{"compound": "N2ThTi6", "space_group": "P2_12_12, No. 18", "method": "r²SCAN", "E_form [eV per atom]": -0.94}
{"compound": "Al2FeTa", "space_group": "P1, No. 1", "method": "r²SCAN", "E_form [eV per atom]": -0.30}
{"compound": "C8Nb", "space_group": "P6/mmm, No. 191", "method": "r²SCAN", "bulk elastic modulus [GPa]": 218}
{"compound": "Ir3Ti", "space_group": "R-3m, No. 166", "method": "r²SCAN", "E_form [eV per atom]": -0.27}
{"compound": "Cd2NiO3", "space_group": "P-3m1, No. 164", "method": "r2SCAN+U", "shear modulus [GPa]": 64, "Young's modulus of elasticity [GPa]": 170}
{"compound": "Ca5GeP2", "space_group": "P21/c", "method": "r²SCAN", "ρ_calc [g/cm³]": 2.54, "cohesion energy [eV per atom]": 3.72}
{"compound": "Co2Rh", "space_group": "P6_3/mmc, No. 194", "method": "r²SCAN", "bulk elastic modulus [GPa]": 233}
{"compound": "CoB4O6F2", "space_group": "P-3", "method": "r2SCAN+U+rVV10", "shear modulus [GPa]": 78.4, "Young's modulus of elasticity [GPa]": 187}
{"compound": "kesterite Ag2S4SiZn", "experimental value": "Ag2S4SiZn (monoclinic, Pc): band gap = 3.28 eV (direct)", "method": "r2SCANh", "calculated energy band gap [eV]": 2.80}
{"compound": "Cr4CH3", "space_group": "Pm-3m", "method": "r²SCAN", "atomic volume [Å3/atom]": 7.7}
{"compound": "CdLi2SiTe4", "space_group": "I-4, No. 82", "method": "r2SCAN+rVV10", "E_form [eV per atom]": -0.60}
{"compound": "NNi3Sn", "space_group": "Pm-3m, No. 221", "method": "r²SCAN", "bulk elastic modulus [GPa]": 195}
{"compound": "Be2InN5Si2", "space_group": "C2, No. 5", "method": "r²SCAN", "ρ_calc [g/cm³]": 4.51, "decomposition energy (negative if stable) [meV atom⁻¹]": 113, "cohesion energy [eV per atom]": 5.35}
{"compound": "Mn2O7W", "space_group": "P2_1/c, No. 14", "method": "r2SCAN+U+rVV10", "atomic volume [Å3/atom]": 10.2}
{"compound": "MoNa3O5", "space_group": "I4/mmm, No. 139", "method": "r2SCAN+rVV10", "calculated energy band gap [eV]": 2.21}
{"compound": "CoHf2O5", "space_group": "Cc, No. 9", "method": "r2SCAN+U", "atomic volume [Å3/atom]": 12.3}
{"compound": "Ce3Pr", "space_group": "Pm-3m, No. 221", "method": "r²SCAN", "remark": "4f levels left out", "calculated energy band gap [eV]": 0.00}
{"compound": "PtSe4Y2", "space_group": "P-1, No. 2", "method": "r2SCAN+rVV10", "atomic volume [Å3/atom]": 24.2}
{"compound": "LaMn2N3Ni", "space_group": "P4/nmm, No. 129", "method": "r²SCAN", "ρ_calc [g/cm³]": 6.73, "decomposition energy (negative if stable) [meV atom⁻¹]": 97, "cohesion energy [eV per atom]": 4.93, "total density of states (TDOS) at E_F [per eV per atom]": 0.13}
{"compound": "FeIn2Se3S", "space_group": "P21/m", "method": "r2SCAN+rVV10", "calculated minimum vertical gap between the valence and conduction bands [eV]": 0.63}
{"compound": "Co4HfSbSn2Ti2 (051)", "space_group": "Imm2, No. 44", "method": "PBEsol", "surface formation energy [J/m^2]": 1.98}
{"compound": "La4BiO4I", "space_group": "Cmmm", "method": "r²SCAN", "atomic volume [Å3/atom]": 23.1}
{"compound": "Ga2MgO6Ti", "space_group": "Pna2_1, No. 33", "method": "r²SCAN", "atomic volume [Å3/atom]": 10.5}
{"compound": "As4Cu3Y2", "space_group": "I4/mmm, No. 139", "method": "r2SCAN+rVV10", "atomic volume [Å3/atom]": 17.7}
{"compound": "CMn5P2", "space_group": "Pnma, No. 62", "system": "spin polarization neglected", "method": "r2SCAN+rVV10", "atomic volume [Å3/atom]": 10.2}
{"compound": "Mg3Sb2", "space_group": "I41/acd", "experimental value": "Mg3Sb2 (P-3m1): density = 4.088 g/cm³ (298 K); Mg3Sb2 (α, P-3m1): band gap = 0.82 eV (298 K)", "method": "r2SCANh", "calculated minimum vertical gap between the valence and conduction bands [eV]": 1.96, "calculated energy gap including spin-orbit interaction [eV]": 1.75, "ρ_calc [g/cm³]": 3.59, "decomposition energy (negative if stable) [meV atom⁻¹]": -129}
{"compound": "S5TaTi2", "space_group": "P-3m1, No. 164", "method": "r2SCAN+rVV10", "ρ_calc [g/cm³]": 5.01, "decomposition energy (negative if stable) [meV atom⁻¹]": 7, "cohesion energy [eV per atom]": 5.70, "total density of states (TDOS) at E_F [per eV per atom]": 0.35}
{"compound": "B2Co5W3", "space_group": "Cmmm, No. 65", "method": "r²SCAN", "bulk elastic modulus [GPa]": 284}
{"compound": "ScSn2Bi3", "space_group": "Pbam", "method": "r2SCAN+rVV10", "atomic volume [Å3/atom]": 29.1}
{"compound": "Cu2PdPt", "space_group": "Fm-3m, No. 225", "method": "r²SCAN", "shear modulus [GPa]": 42, "Young's modulus of elasticity [GPa]": 118}
{"compound": "Bi2Ga4O9", "space_group": "Pbam", "method": "G0W0 from r2SCAN, before the exciton", "calculated G0W0 band gap without excitonic effects [eV]": 4.88}
{"compound": "CSc2", "space_group": "P-3m1, No. 164", "method": "r²SCAN", "E_form [eV per atom]": -0.55}